Computed values

Q: What does r²SCAN give for Y2Fe2Rh2IrB4 (space group Fmmm)?
A: The Y 4d electron count per atom (filled states) is 1.9, the occupied Y 4d band center relative to the Fermi level is -3.07 eV, the Fe 3d electron count per atom (filled states) is 6.7, the occupied Fe 3d band center relative to the Fermi level is -2.85 eV, the Rh 4d electron count per atom (filled states) is 8.2 and the occupied Rh 4d band center relative to the Fermi level is -4.04 eV.

Q: What does r²SCAN give for Sr4PtAg (space group P4/mmm)?
A: The Sr 4d projected DOS at the Fermi level (states/eV per Sr atom) is 0.57, the Pt 5d projected DOS at the Fermi level (states/eV per Pt atom) is 0.063 and the Ag 4d projected DOS at the Fermi level (states/eV per Ag atom) is 0.018.

Q: What does r2SCAN shifted to the HSE06 gap give for K2RhO2F (space group P-3m1)?
A: The long-wavelength index of refraction is 2.02, the high-frequency dielectric constant is 4.09, the index of refraction n for 589 nm light is 2.10, the long-wavelength birefringence is 0.280, the Δn at 589 nm is 0.346 and the Abbe value is 16.

Q: What does r²SCAN give for CaAu2 (space group Imma) (remark: metallic, and in good metals electrons carry most of the heat)?
A: The κe (Wiedemann–Franz, 300 K) is 56 W m⁻¹ K⁻¹, the B/G is 4.76, the longitudinal sound velocity is 3.01 km/s, the S-wave velocity VS is 1.22 km/s, the Debye-averaged speed of sound is 1.38 km/s, the Debye temperature is 146 K and the κL,min is 0.38 W m⁻¹ K⁻¹.

Task: estimate the r²SCAN result for LuMoO4Br (space group P-1).
Answer: effective mass of electrons 2.00 m0

Task: estimate the r²SCAN result for Sc2TiZnO (space group P4/mmm).
Answer: G 67.9 GPa, elastic modulus (E) 171 GPa, Poisson ratio 0.26, crystal density 4.69 g/cc, bulk modulus B 117 GPa and universal anisotropy 0.45

Task: estimate the r²SCAN result for La2Ag3ZnSn4 (space group P-4m2).
Answer: ωp 3.79 eV, square root of the mean-square Fermi velocity 7.02 ×10⁵ m/s, ρλ 27.8 ×10⁻¹⁶ Ω m², minimum unscreened plasma frequency 1.63 eV, maximum plasma energy ħω_p 4.49 eV and figure of merit ρλ along the optimal transport axis 20.8 ×10⁻¹⁶ Ω m²

Task: estimate the r²SCAN result for Y3AgZn8 (space group R3m).
Answer: CIE 1976 lightness 82, CIE a* 4, b* 4 and CIELAB chroma C* 5